Simulation summary

Mg<sub>3</sub>Hg<sub>2</sub>Se<sub>5</sub> (I-4m2) | r2SCAN meta-GGA (remark: without LO-TO splitting) | maximum zone-center phonon frequency (no LO-TO splitting) 316 cm⁻¹
AlGeTe<sub>3</sub> (P-31m), temperature: 600, carriers: electrons, doping: 19 | r2SCAN meta-GGA | ratio of the maximum n-type power factor along the best axis to the worst-axis power factor at the same carrier concentration (AMSET, 600 K) 2.7 | ZT at optimal n-type doping (T = 600 K, assumed κ<sub>L</sub>) 1.16 | deformation potential constant E<sub>1</sub> for electrons 2.9 eV | high-frequency dielectric constant used as input to AMSET 10.5